{"formula": "monoclinic Nb5HfC4", "sg": "No. 12", "case": "(100) surface, 13.2 Å film", "xc": "HSE06", "electronic density of states near the Fermi level (within about 0.2 eV) [states/eV per atom]": 0.395}
{"formula": "tetragonal Pd5MnMg4", "sg": "No. 123", "case": "(110) surface, 6.4 Å film", "xc": "r²SCAN", "remark": "not the ground state; doubtful", "electronic density of states near the Fermi level (within about 0.2 eV) [states/eV per atom]": 0.470}
{"formula": "orthorhombic CdPdCa", "sg": "No. 62", "case": "(010) surface, 8.6 Å film", "xc": "PBEsol", "remark": "doubtful", "electronic density of states near the Fermi level (within about 0.2 eV) [states/eV per atom]": 0.459}
{"formula": "FePtO2", "case": "(11-20) thin film, about 8 Å thick (on the ordered crystal's own axes), with Co for the outermost Fe", "xc": "r²SCAN", "remark": "doubtful: the cells may be in different spin or electronic states, so their differences needn't come from the stated change", "electronic density of states near the Fermi level (within about 0.2 eV) [states/eV per atom]": 0.550, "degree of spin polarisation around EF [%]": 21.00}
{"formula": "tetragonal RuSc4Mg3", "sg": "No. 123", "case": "(110) surface, 11.4 Å film", "xc": "r²SCAN", "remark": "doubtful", "electronic density of states near the Fermi level (within about 0.2 eV) [states/eV per atom]": 0.998}
{"formula": "tetragonal Ag2KSbSe4", "sg": "No. 121", "xc": "PBEsol", "electronic density of states near the Fermi level (within about 0.2 eV) [states/eV per atom]": 0.034}
{"formula": "hexagonal VCaB4", "sg": "No. 191", "xc": "HSE06", "electronic density of states near the Fermi level (within about 0.2 eV) [states/eV per atom]": 0.317}
{"formula": "tetragonal MnMgSi", "sg": "No. 129", "case": "(100) surface, 5.7 Å film", "xc": "BEEF-vdW", "electronic density of states near the Fermi level (within about 0.2 eV) [states/eV per atom]": 0.669, "degree of spin polarisation around EF [%]": -25.09, "maximum local spin moment [μ_B]": 2.761}
{"formula": "tetragonal SnScBa", "sg": "No. 129", "case": "(100) surface, 9.9 Å film", "xc": "HSE06", "electronic density of states near the Fermi level (within about 0.2 eV) [states/eV per atom]": 0.889}
{"formula": "orthorhombic BiWSc2O8", "sg": "No. 65", "case": "(010) surface, 3.4 Å film", "xc": "HSE06", "electronic density of states near the Fermi level (within about 0.2 eV) [states/eV per atom]": 0.064}
{"formula": "trigonal WNb2ZrN4", "sg": "No. 156", "xc": "r²SCAN", "electronic density of states near the Fermi level (within about 0.2 eV) [states/eV per atom]": 0.385}
{"formula": "tetragonal Pt3Ti", "sg": "No. 139", "case": "(100) surface, 9.7 Å film", "xc": "HSE06", "electronic density of states near the Fermi level (within about 0.2 eV) [states/eV per atom]": 0.439}
{"formula": "MgTaN2", "sg": "I41/amd", "case": "(101) surface, 11.5 Å film", "xc": "PBEsol", "electronic density of states near the Fermi level (within about 0.2 eV) [states/eV per atom]": 0.275}
{"formula": "rhombohedral Ga4NiCo2Ir", "sg": "No. 166", "case": "(10-10) surface, 3.6 Å film", "xc": "vdW-DF-C09", "electronic density of states near the Fermi level (within about 0.2 eV) [states/eV per atom]": 1.076, "degree of spin polarisation around EF [%]": -46.38, "maximum local spin moment [μ_B]": 1.186}
{"formula": "trigonal Hf2YN3", "sg": "No. 164", "case": "(11-20) surface, 9.7 Å film", "xc": "HSE06", "electronic density of states near the Fermi level (within about 0.2 eV) [states/eV per atom]": 0.244}
{"formula": "tetragonal BiSc2O", "sg": "No. 129", "case": "(100) surface, 10.5 Å film", "xc": "LDA", "electronic density of states near the Fermi level (within about 0.2 eV) [states/eV per atom]": 0.652}
{"formula": "hexagonal IrLaGe", "sg": "No. 194", "xc": "r²SCAN", "electronic density of states near the Fermi level (within about 0.2 eV) [states/eV per atom]": 0.743}
{"formula": "tetragonal Zn2AgMg", "sg": "No. 119", "case": "(100) surface, 8.2 Å film", "xc": "HSE06", "electronic density of states near the Fermi level (within about 0.2 eV) [states/eV per atom]": 0.269}
{"formula": "monoclinic Mo4W2TaTi2", "sg": "No. 12", "case": "(100) surface, 12.7 Å film", "xc": "r²SCAN+rVV10+SOC", "electronic density of states near the Fermi level (within about 0.2 eV) [states/eV per atom]": 0.843}
{"formula": "InLaMgSr", "case": "(110) thin film, about 14 Å thick", "xc": "PBEsol", "electronic density of states near the Fermi level (within about 0.2 eV) [states/eV per atom]": 0.977}
{"formula": "Sr2Ir", "case": "(110) film, about 8 Å thick, with Co for the outermost Ir", "xc": "mBEEF", "electronic density of states near the Fermi level (within about 0.2 eV) [states/eV per atom]": 0.807, "degree of spin polarisation around EF [%]": -35.14, "maximum local spin moment [μ_B]": 1.875}
{"formula": "TiWCu", "sg": "P4/nmm", "case": "(100) surface, 4.7 Å film", "xc": "r²SCAN", "electronic density of states near the Fermi level (within about 0.2 eV) [states/eV per atom]": 0.883}
{"formula": "CaBa5", "case": "(10-10) thin film, about 13 Å thick ({11-20} on the underlying hexagonal axes)", "xc": "r²SCAN", "remark": "doubtful: the cells may differ in a second way, such as a distortion that only some of them made, so their differences needn't come from the stated change", "electronic density of states near the Fermi level (within about 0.2 eV) [states/eV per atom]": 1.492}
{"formula": "AuGa", "sg": "Pnma", "case": "(100) surface, 6.1 Å film", "xc": "r²SCAN", "electronic density of states near the Fermi level (within about 0.2 eV) [states/eV per atom]": 0.338}
{"formula": "hexagonal InAgSr", "sg": "No. 189", "case": "(10-10) surface, 20.2 Å film", "xc": "HISS", "electronic density of states near the Fermi level (within about 0.2 eV) [states/eV per atom]": 0.482}
{"formula": "Al3Ag4", "case": "(100) thin film, about 11 Å thick ({211} on the underlying cubic axes), with Hg for the outermost Ag", "xc": "PBEsol", "remark": "doubtful", "electronic density of states near the Fermi level (within about 0.2 eV) [states/eV per atom]": 0.292}
{"formula": "hexagonal Nb2YB6", "sg": "No. 191", "case": "(10-10) surface, 18.8 Å film", "xc": "r²SCAN+SOC", "electronic density of states near the Fermi level (within about 0.2 eV) [states/eV per atom]": 0.234}
{"formula": "hexagonal PdMg3", "sg": "No. 194", "case": "(11-20) surface, 11.5 Å film", "xc": "r²SCAN+SOC", "remark": "doubtful", "electronic density of states near the Fermi level (within about 0.2 eV) [states/eV per atom]": 0.499}
{"formula": "hexagonal AlCoTi", "sg": "No. 194", "case": "(10-10) surface, 10.8 Å film", "xc": "vdW-DF2", "electronic density of states near the Fermi level (within about 0.2 eV) [states/eV per atom]": 0.541}
{"formula": "hexagonal Al3Ga2PtSc3", "sg": "No. 189", "case": "(10-10) surface, 17.3 Å film", "xc": "HSE12", "electronic density of states near the Fermi level (within about 0.2 eV) [states/eV per atom]": 0.285}
{"formula": "tetragonal NbRuO4", "sg": "No. 109", "case": "(110) surface, 9.6 Å film", "xc": "r²SCAN", "electronic density of states near the Fermi level (within about 0.2 eV) [states/eV per atom]": 0.239, "degree of spin polarisation around EF [%]": -81.48, "maximum local spin moment [μ_B]": 0.771}
{"formula": "tetragonal Cu2Nb", "sg": "No. 139", "case": "(110) surface, 9.6 Å film", "xc": "PBEsol", "electronic density of states near the Fermi level (within about 0.2 eV) [states/eV per atom]": 0.735}